Calculated properties

Formula, Case, Method, Remark, Result
Al in place of one Ti atom 2.2 Å below the TiN(100) surface, -, rev-vdW-DF2, this method missed its lab check on pure metals, "E_sub (Al replacing Ti, solid Al and Ti as references) 1.74 eV; E_seg (vs. equivalent site 4.2 Å deep, negative when this site is preferred) 0.09 eV"
gaseous CCl2Br⁻, anion of: bromodichloromethyl radical, ωB97M-V//ωB97X-D3(BJ), -, multiplicity of the most stable spin state 1
"(001)-(2×1) surface of Si, clean away from the reaction site", "reaction PH2* → PH* + H* (decomposition of an adsorbed fragment; the group's H moves to a surface Si atom that is three or more bonds from its site, and its P atom bonds to a surface Si atom that is bonded to its site) at neighbouring atoms of two dimers in one row (Si-PH2 and Si-H), 2.36 nm² simulation cell", HSE06-D3(BJ)//r2SCAN+rVV10, "not checked against measurements; a state with two lone dangling bonds may have a lower, spin-polarized form; the reference surface isn't in its lowest form", "net energy change on reaction, ΔE -1.08 eV"
non-crystalline In–Ga–Zn oxide with [In]:[Ga]:[Zn] = 3:1:2, "In atom (with a share of the trapped electrons; neighbours O at 2.24, 2.24, 2.26, 2.26 and 2.30 Å; nearest metal In at 3.07 Å; 1.87 Å from the defect) at an O vacancy (charge 0; the missing O was bonded to 3 In; nearest metals In at 1.3 Å, In at 1.9 Å, In at 2.6 Å, In at 3.6 Å and Zn at 3.8 Å)", r2SCAN, not checked against measurements; a learned potential made the glass; with the core hole its sign may differ, "initial-state ΔBE(In 1s) vs. the In mean in the defect-free film 0.28 eV; In 1s binding energy shift without final-state effects, relative to the same atom in the absence of the defect 0.55 eV"